First-principles data

Calculations on copper(I) tetrabromoaluminate (No. 112) with r2SCAN+rVV10 shifted to the HSE06 gap yield a photon energy hν at the 1 per micron onset of direct absorption of 4.18 eV, a calculated onset–gap separation (E_onset − E_gap) of 0.18 eV, a photon energy hν at the 10 per micron onset of direct absorption of 5.26 eV, an α at 589 nm (direct transitions only) of 0.00 per μm and an ideal solar conversion efficiency of a 0.5 micron thick PV cell without phonon-assisted absorption of 0.0 %. With r2SCAN+rVV10, we obtain for Na2Ag2PaTe4 (No. 12) an occupied Te 5s band centre relative to the VBM of -11.23 eV, a tellurium 5p occupation number per atom of 4.7 and an occupied Te 5p band centre relative to the VBM of -2.69 eV. With r2SCAN+U, we obtain for FePd2F8 (No. 12) an elastic tensor component C44 of 9.4 GPa, an elastic tensor component C55 of 11.8 GPa, an elastic tensor component C66 of 23.1 GPa, an elastic tensor component C15 of -18.9 GPa, an elastic tensor component C25 of -0.5 GPa and an elastic tensor component C35 of -11.2 GPa. With r²SCAN, we obtain for Ca2Cu3Zn4 (No. 69) a formation enthalpy of -0.17 eV per atom. Calculations on Ba2UNbO6 (No. 12) with r2SCAN+U yield a mean atoms-in-molecules (AIM) charge on Ba of 1.56 e, a mean atoms-in-molecules (AIM) charge on U of 2.44 e, a mean atoms-in-molecules (AIM) charge on Nb of 2.55 e and a mean atoms-in-molecules (AIM) charge on O of -1.35 e. Calculations on Y3AlGe3 (No. 63) with r²SCAN yield a formation enthalpy of -0.86 eV per atom. Calculations on Ca2FeCoB2 (No. 115) with r2SCAN+rVV10 yield a total magnetic moment per atom of 0.00 μB/atom. Calculations on AcCuPu2N4 (No. 63) with HSE yield a calculated E_gap of 0.63 eV.